Crystal & Case & Functional & Remark & Equilibrium charge state with E$_F$ = E$_{VBM}$ of GaN [e] & Charge state with the lowest formation energy for E$_F$ at the CBM of GaN [e] \\
\hline
near-interface H_i at the GaN(1$\bar{1}$00)/Si$_3$N$_4$ interface & 5.8 Å into the GaN from interface 2, bonded to 1 Ga + 1 N at charge +1, bonded to 3 Ga at charge -1 & TASK & one site in one model; shallow levels aren't counted & 1 & -1 \\
Ga vacancy near the SiO$_2$/GaN(1$\bar{1}$00) interface & GaN side of interface 2, depth 1.5 Å, 4 N first neighbours & HISS & one site in one model; shallow levels aren't counted; the defect moves or rebonds away from this site & 3 & -3 \\